DFT results

otherwise H-covered 2×1 Ge(001) under an in-plane strain of −1.5%, reaction Cl* + H* → HCl(g) (recombinative desorption; both atoms leave one Ge atom) with both atoms from the first of two neighbouring top atoms that aren't dimerised (GeH-Cl and GeH-H), 2.48 nm² simulation cell by r2SCAN+rVV10 (remark: this method missed its lab check on barriers) => activation barrier 1.89 eV, reverse barrier (from the adsorbed products) 0.63 eV
gaseous styrene by binary-encounter-Bethe (BEB) theory on Hartree-Fock orbitals with an ωB97M-V threshold (remark: not checked against measurements) => total electron-impact ionization cross section at 70 eV 17.1 Å², total electron-impact ionization cross section at 100 eV 16.6 Å², total electron-impact ionization cross section at 200 eV 13.1 Å², total electron-impact ionization cross section at 500 eV 7.69 Å², total electron-impact ionization cross section at 1000 eV 4.66 Å²
B1 magnesium oxide, P<sub>O</sub>, uncharged, spin moment 1 μ<sub>B</sub> per defect, 1e20 defects per cm³ by HSE06 (partly with r2SCAN force constants) + T-matrix and Boltzmann transport (remark: the same calculation in r2SCAN missed its lab check; leaves out scattering by the defect's spin or reorientation; the change in the bonds probably reaches beyond the atoms calculated) => mean phonon-defect scattering rate (2 THz) 1.9 ns⁻¹, mean phonon-defect scattering rate (3 THz) 13 ns⁻¹, mean phonon-defect scattering rate (4 THz) 63 ns⁻¹, mean phonon-defect scattering rate (6 THz) 360 ns⁻¹, mean phonon-defect scattering rate (8 THz) 210 ns⁻¹, mean phonon-defect scattering rate (12 THz) 250 ns⁻¹
anatase TiO2 with 2 Al for Ti and 2 F for O in 8 formula units, lowest arrangement found, stress-free, space group P2221, the ideal anatase cell's axes a ≤ b, single domain at 0 K and fixed strain by DFT-LDA (remark: the same calculation in r2SCAN+rVV10 missed its lab check) => mean static permittivity 28.1, static permittivity along a 34.9, static permittivity along b 34.9, static permittivity along c 14.3
low-density a-InGaZnO<sub>4</sub> (ρ = 5.53 g/cm³), H atom (neighbours Zn at 1.73 Å (which has 4 O), Zn at 1.76 Å (3 O); nearest O at 2.38 and 2.59 Å) at interstitial H (charge 0; as H on metal; nearest metals Zn at 1.7 Å, Zn at 1.8 Å, Ga at 2.6 Å, Ga at 3.3 Å and Zn at 3.3 Å) by LAK on r2SCAN geometries (remark: a learned potential made the glass; this form is never the stable one in HSE06) => net s spin on the atom (in its PAW sphere) 0.154 electrons
polar orthorhombic zirconia, Mg<sub>Zr</sub> by DD-RSH-CAM (remark: this charge state isn't settled) => distance from the Mg atom to its nearest neighbour, O (charge +2) 1.96 Å, displacement of the Mg atom from the lattice site (charge +2) 0.32 Å, distance from the Mg atom to its nearest neighbour, O (charge 0) 1.97 Å, displacement of the Mg atom from the lattice site (charge 0) 0.31 Å, distance from the Mg atom to its nearest neighbour, O (charge -2) 2.07 Å, displacement of the Mg atom from the lattice site (charge -2) 0.12 Å
SiOCH, modeled as methylated amorphous SiO<sub>2</sub> with 2.8 Si-CH<sub>3</sub> and 1.4 OH per nm², reaction [C2H3O2]* + RuCp2 → C5H5* + [C2H3O2]Ru(C5H5) (RuCp2 = bis(cyclopentadienyl)ruthenium) at a full inhibitor layer of acetic acid (bound by AcOH + OH* → C2H3O2* + H2O; 0.7 per nm²), 1.45 nm² periodic slab model by ωB97M-V//r2SCAN+rVV10 (remark: not checked against measurements; one patch of a glass that a learned potential made; the by-product is still bonded; the slab may have a lower form) => reaction energy (from the separated reactants to an intermediate that still holds the by-product) 2.22 eV
gas-phase dissociative electron attachment e⁻ + C3H8 → iPr + H⁻, parent molecule: propane by r2SCAN-D4//ωB97X-D3(BJ) (remark: not checked against measurements) => thermochemical threshold energy at 0 K 3.21 eV
Cu(111) (clean surface), reaction HfCpCl3 → HfCl3* + C5H5* (HfCpCl3 = trichloro(cyclopentadienyl)hafnium), 0.88 nm² periodic slab model by optB88-vdW//r2SCAN+rVV10 (remark: not checked against measurements) => reaction energy (from the separated reactants to the adsorbed products) -0.63 eV
amorphous In-Ga-Zn oxide (In:Ga:Zn = 4:2:3), Zn atom (bonded to 4 O at 1.93 to 2.02 Å), defect-free, quenched sample 6 by LAK on r2SCAN geometries (remark: such values missed their lab check; a learned potential made the glass; the sign means little, as η is near 1) => quadrupole coupling C_Q of ⁶⁷Zn -14.1 MHz
tetragonal rutile tin dioxide, Mo<sub>Sn</sub> by HSE => distance from the Mo atom to its nearest neighbour, O (charge +2) 1.90 Å, displacement of the Mo atom from the lattice site (charge +2) 0.00 Å, distance from the Mo atom to its nearest neighbour, O (charge +1) 1.95 Å, displacement of the Mo atom from the lattice site (charge +1) 0.00 Å, distance from the Mo atom to its nearest neighbour, O (charge 0) 2.01 Å, displacement of the Mo atom from the lattice site (charge 0) 0.00 Å
electron-impact cleavage of gaseous [InF<sub>3</sub>]2 into the monomer cation InF<sub>3</sub>⁺, a neutral InF<sub>3</sub> monomer and 2 outgoing electrons by PBE0-D3(BJ)//ωB97X-D3(BJ) (remark: not checked against measurements) => thermochemical threshold energy at 0 K 14.73 eV
amorphous Al2O3 between TaN(001) electrodes with 4.8 more O per nm², Ta atom (bonded to 1 O at 1.81 Å and 4 N at 2.10 to 2.25 Å; 0.5 Å outside the electrode's outer plane) in a stack by LAK ΔSCF on r2SCAN geometries (remark: atoms' shifts narrowly missed their lab check; one small model of the interface; the stack has a lower, rebuilt form) => difference of the Ta 4f binding energy from that of gaseous TaF5 (the solid's counted from the Fermi level, and the gas's from the vacuum level) -10.48 eV, core-level Ta 4f binding-energy shift (relative to the mean line inside the electrode) 1.16 eV
reaction MoCp(CO)(NO)* → Mo(CO)(NO)* + (Cp)* on Mo(321) by optB88-vdW//rev-vdW-DF2 (remark: the same calculation in rev-vdW-DF2 missed its lab check; the barrier may be too low, as DFT didn't follow the whole path; the saddle is mainly another motion than the bond's breaking) => activation barrier from the adsorbed reactant 0.31 eV
Ru(0001) (clean surface), reaction Ru(EtCp)2 → C14H17Ru* + H* (by C-H scission; Ru(EtCp)2 = bis(ethylcyclopentadienyl)ruthenium) at a full inhibitor layer of acetylacetone (enol) (bound by Hacac → C5H7O2* + ½ H2; 2.5 per nm²), less one molecule per cell,, 1.57 nm² periodic slab model by r2SCAN+rVV10 => Bader charge of the reacting Ru atom at the transition state 0.09 e, Bader charge of the reacting C atom at the transition state -0.25 e, Bader charge of the reacting H atom at the transition state 0.00 e
gas-phase dissociative ionization e⁻ + GeH2(NCMe) → GeH(NCMe)⁺ + H + 2 e⁻, NCMe: acetonitrile by CCSD(T)//ωB97X-D3(BJ) (remark: not checked against measurements) => thermochemical threshold energy at 0 K 9.08 eV
(-111) surface of β-ZrF<sub>4</sub>, reaction Zr(acac)2* + 2 F* → Zr vacancy + ZrF2(acac)2(g) at a top Zr atom (originally bonded to 6 F), in-plane supercell area: 1.80 nm2 by ωB97M-V//r2SCAN+rVV10 (remark: not checked against measurements) => desorption energy of the etch product 2.64 eV
silicon-I, Se<sub>Si</sub>-O<sub>i</sub> complex, total magnetization (μB): 0 for q = +2, 1 for q = +1 by HISS (remark: from an extrapolated curve; such barriers missed their lab check, and real ones can be far lower) => classical capture barrier from the configuration-coordinate curves (hole capture at charge +1) 1.49 eV
amorphous Si3N4 with 4.3 NH2 and 4.3 NH per nm², reaction N-H* + Ti(NMe2)4 → N-Ti(NMe2)3* + HNMe2 (Ti(NMe2)4 = tetrakis(dimethylamido)titanium) at a full inhibitor layer of acetic acid (bound by AcOH + NH2* → C2H3O2* + NH3; 4.3 per nm²), less one molecule per cell,, 1.16 nm² cell by rev-vdW-DF2//r2SCAN+rVV10 (remark: not checked against measurements; from a constrained structure, not a true saddle; its edge-sharing tetrahedra may be unusually reactive; one patch of a glass that a learned potential made; the slab has a lower form) => transition-state energy (relative to the separated reactants) 0.28 eV, activation barrier (from the adsorbed state) 0.98 eV, shift of the transition-state energy by the inhibitor (inhibited less uninhibited surface, each at its best site) 0.55 eV
rhodium (Rh) (Fm-3m, no. 225), Cl interstitial at the 60° 1/2⟨110⟩ dislocation, Burgers vector b = 1/2⟨110⟩, ξ = ⟨110⟩, glide on (111), linear defect density of 1 per 8.0 Å by GGA-PBEsol => distance from Cl to its nearest atom (in the bulk) 2.13 Å, Löwdin charge of Cl (in the bulk) 0.61 e
amorphous mixed oxide of indium, gallium and zinc in the atomic proportions 3:1:1, O atom (bonded to 2 In and 2 Zn; 3.12 Å from the defect) at an O vacancy (charge 0; the missing O was bonded to 2 In, 1 Ga and 1 Zn; nearest metals In at 1.4 Å, Ga at 1.7 Å, Zn at 2.5 Å, In at 2.5 Å and In at 3.7 Å) by r²SCAN (remark: not checked against measurements; a learned potential made the glass; with the core hole its sign may differ) => initial-state O 1s binding-energy shift (relative to its element's mean in the defect-free film) 0.17 eV, initial-state O 1s binding-energy shift (relative to the same atom without the defect) 0.18 eV
a single P adatom on Ir(111) by r2SCAN+rVV10 (remark: not checked against measurements) => adsorption energy from the free atom (negative if bound) -5.740 eV
m-hafnium oxide, F<sub>O</sub>-Sn<sub>Hf</sub> complex, charge +1, on the O site with 3 Hf at 2.04 to 2.14 Å, atom: Sn with 6 O at 2.03 to 2.26 Å and 1 F at 2.35 Å, part of the defect by r2SCAN ΔSCF (remark: such values missed their lab check, which had only other elements) => core-level Sn 3d binding-energy shift (relative to Sn on Hf's site at charge 0) 0.50 eV, initial-state part of the Sn 3d shift (relative to Sn on Hf's site at charge 0) 0.48 eV, final-state (screening) part of the Sn 3d shift (relative to Sn on Hf's site at charge 0) 0.02 eV
argutite (germanium dioxide), Ga<sub>i</sub>, in the lowest-lying minimum on its diffusion path by GGA-PBEsol (remark: a rival form or path lies close; not checked against measurements) => relaxation volume (charge +3, Fermi level at the valence band top) 21.1 Å³, relaxation volume (charge +3, Fermi level at the conduction band bottom) 45.8 Å³